DFT results

crystal  method  remark  result
glassy HfLuO$_x$N$_y$ (Hf:Lu = 71:29, O:N = 87:13)  r²SCAN+rVV10  a learned potential made the glass  mass per unit volume 9.479 g/cc; Young's modulus E 136 GPa; average cation CN 6.06; bond length (mean) 2.149 angstrom; energy of formation from the elements -3.45 eV per atom
glassy Mg$_{0.61}$Si$_{0.39}$O$_{1.39}$  r2SCAN  a learned potential made the glass  calculated energy gap including band tails 4.15 eV
glassy Si$_{0.41}$B$_{0.34}$Ca$_{0.25}$O$_{1.58}$  r2SCAN  a learned potential made the glass  ε$_s$ 6.23
glassy HfAlO$_x$N$_y$ (Hf:Al = 88:12, O:N = 59:41)  r²SCAN+rVV10  a learned potential made the glass  mass per unit volume 9.395 g/cc; Young's modulus E 166 GPa; average cation CN 5.82; bond length (mean) 2.106 angstrom; energy of formation from the elements -2.80 eV per atom
glassy In$_{0.7}$Zn$_{0.16}$Si$_{0.14}$O$_{1.49}$  r2SCAN  a learned potential made the glass  ε$_s$ 13.9
amorphous As27Ge18S55  a learned potential  -  density (d) 2.951 g/cc; number density (ρ$_N$) 34.89 atoms/nm³; ⟨CN⟩ 2.633
glassy N$_{0.38}$Si$_{0.32}$C$_{0.3}$ (ρ = 3.120 g/cm³)  r2SCAN  a learned potential made the glass  ε$_s$ 11.1
glassy Ge$_{43}$S$_{31}$Sb$_{20}$Sn$_6$  r²SCAN with HSE06's shift  a learned potential made the glass; this method failed a lab check: Tauc gap, between like materials  calculated Tauc gap 0.399 eV
glassy Ge$_{22}$S$_{29.5}$Se$_{29.5}$Si$_{19}$  a learned potential  -  density (d) 3.104 g/cc; number density (ρ$_N$) 34.58 atoms/nm³; ⟨CN⟩ 2.801
glassy SiAlYO$_x$N$_y$ (Si:Al:Y = 79:13:8, O:N = 50:50)  r²SCAN+rVV10  a learned potential made the glass  mass per unit volume 2.987 g/cc; Young's modulus E 148 GPa; average cation CN 4.15; bond length (mean) 1.784 angstrom; energy of formation from the elements -2.02 eV per atom
glassy Zr$_{0.5}$Bi$_{0.4}$Nb$_{0.1}$O$_{1.85}$  r²SCAN with HSE06's shift  a learned potential made the glass  calculated Tauc gap 3.74 eV; refractive index n at λ = 633 nm 2.312
amorphous Si71Zr17Ba12 oxynitride with 50% N  r2SCAN  a learned potential made the glass  ε$_s$ 10.8
glassy Si–C–N–H (17 at.% Si, 63 at.% C, 5 at.% N and 15 at.% H, ρ = 2.250 g/cm³)  r²SCAN+rVV10  a learned potential made the glass  Young's modulus E 180 GPa; CN_avg 3.39; bond length (mean) 1.645 angstrom; energy of formation from the elements 0.290 eV per atom; p 1.7 GPa
glassy Si$_{0.5}$K$_{0.3}$B$_{0.14}$Na$_{0.06}$O$_{1.39}$  r²SCAN with HSE06's shift  a learned potential made the glass  calculated Tauc gap 5.92 eV; refractive index n at λ = 633 nm 1.469
amorphous Ta75Bi25 oxide  r²SCAN with HSE06's shift  a learned potential made the glass  calculated Tauc gap 4.35 eV; refractive index n at λ = 633 nm 2.191
amorphous Sb40Ge20Ga10S30  r²SCAN with HSE06's shift  a learned potential made the glass; this method failed a lab check: Tauc gap, between like materials  calculated Tauc gap 0.426 eV